DFT results

crystal & symmetry & system & functional & result \\
\hline
LuBiO2 & R-3m, rhombohedral & at 600 K & r²SCAN & cubic forces at classical thermal displacements percent of harmonic 27; four phonon percent of heat carrying phonons scattering 19; tunnelling percent of conductivity 8 \\
double perovskite Ba2TmRuO6 & - & at 300 K & r²SCAN & median free path (heat carriers) 20 nm; median speed (heat carriers) 2.8 km/s; median lifetime (heat carriers) 11 ps \\
BaAgP & P6_3/mmc, hexagonal & - & r2SCAN+rVV10 & vibrational free energy (50 K) 23 meV/atom; vibrational free energy (100 K) 18 meV/atom; vibrational free energy (200 K) -8 meV/atom; vibrational free energy (298 K) -44 meV/atom; vibrational free energy (600 K) -200 meV/atom; vibrational free energy (1000 K) -466 meV/atom \\
InP2S6 & R3, rhombohedral & at 300 K & r2SCAN+rVV10 & frequency below which heat is carried (50%) 34 cm-1; frequency below which heat is carried (90%) 64 cm-1 \\